DFT results

According to PBEsol+DMFT, μ-Mo6Co7 (+1.6% axial strain in the [0001] direction) has a max. long-lived d moment (PM state) of 0.504 μ_B, a largest instantaneous d-shell magnetic moment of 1.804 μ_B and a quasiparticle mass enhancement of 1.429. According to HSE06+D3, I2Br in C2, monoclinic (+1% [100] uniaxial strain, lateral dimensions fixed) (remark: doubtful: it relaxed to a cell whose proportions differ from the given one's by over 8%) has a calculated lowest direct band-gap energy E_dir of 2.546 eV, a directionally averaged hole effective mass (harmonic mean) of 1.311 m_0, an energy difference ΔE with respect to the unstrained lattice of 0.001 meV per atom and an axial stress under uniaxial loading (tensile positive) of 0.050 GPa. According to LAK, yttrium palladium phosphide (YPdP) in P-6m2, hexagonal has a D(E) averaged from about 0.2 eV below to about 0.2 eV above E_F of 0.332 states/eV per atom and an average Fermi velocity of 4.476 10⁵ m/s. According to r2SCAN meta-GGA, titanium molybdenum germanide (TiMoGe) in Pnma, orthorhombic (7.5 GPa) has a unit cell dimension a of 6.708 Å, a lattice constant b of 3.345 Å, a unit-cell parameter c of 8.142 Å, a crystallographic density D_x of 7.870 g/cc, a ⟨d_NN⟩ of 2.536 Å and a min. Ti–1NN distance of 2.606 Å. At the RS-DDH level, calcium zirconium oxide (Ca4Zr3O10) in I4/mmm, tetragonal (lattice parameters set to Sr4Zr3O10 values) shows a lowest photon energy hν with α ≥ 10 μm⁻¹ of 6.426 eV, a reflectivity at 589 nm of 9.677 %, a refractive index at a wavelength of 589 nm of 1.903, an imaginary part of the refractive index at 589 nm of 0.000, a refractive index at a wavelength of 193 nm of 2.629 and an imaginary part of the refractive index at 193 nm of 0.143. According to r2SCAN meta-GGA, HfTiAu2 in C2/m has a total magnetic moment per atom of 0.4 μB/atom. According to EAM (force field), the Ti-Fe-Ni compound Ti2FeNi9 in P4/mmm, tetragonal has a bulk modulus B_0 of 149 GPa. According to HSE06+D3(BJ), VSn2S6 in R-3 (remark: doubtful: a missing or small moment may come from starting with too little spin, or none) has a D(E) averaged from about 0.2 eV below to about 0.2 eV above E_F of 0.247 states/eV per atom.